First-principles data

- SiO$_2$/Si(001) (model 3), Si dangling bond (backed by three Si, a centre of the Pb family) with added S near the interface, Si side of interface 1, d = 0.9 Å: DFT (r2SCAN) (remark: one site in one model; shallow levels aren't counted; a lower structure may be missing; the passivant also bonds to other atoms; its rebonding leaves an atom further out short of a bond) stable charge with the Fermi level at the VBM of Si 1 e, stable charge with the Fermi level at the CBM of Si 0.00 e
- the gas-phase ligand exchange NbCp(CO)4 + AlCl3 → NbCl(CO)4 + AlCpCl2: ωB97X-D3(BJ) Nb-Cl distance (new bond in the first product) 2.33 Å, Nb-Cl Mayer bond order (new bond in the first product) 0.96, Hirshfeld charge on the Nb in the first product 0.44 e, Al-C distance (new bond in the second product) 2.19 Å, Al-C Mayer bond order (new bond in the second product) 2.18, Hirshfeld charge on the Al in the second product 0.46 e
- clean (111) surface of iridium, band of the antisymmetric N-C stretch of CH3 bonded to N (mixed with the rock of CH3 bonded to N; the lower in wavenumber of 2 such; 3 modes per cell) at the reacting site after the step Hf(NMe2)4 → Hf(NMe2)3* + NMe2*, lateral cell size 1.0 nm²: r2SCAN+rVV10 (remark: the product may have lower forms) mean length of the stretching bonds 1.467 Å, Cartesian force constant between the bond's two atoms (along the bond) 17.9 eV/Å², share of the named motion in the band 48 %
- α-cristobalite SiO$_2$(101) slab terminated by 2.4 Me3SiO and 2.4 OH groups per nm² of surface, Ga atom (bonded to 3 Cl, and to O of the surface) of intact adsorbed GaCl3, surface concentration Γ = 0.61 nm⁻²: PBEsol ΔSCF on r2SCAN+rVV10 geometries (remark: its lab check passed, but had no case like this; one of several forms of this termination; its calibration, in a metal, may not carry over) core-level Ga 2p3/2 binding energy (from the vacuum level of the adsorbate-free surface, calibrated to one measured line) 1123.62 eV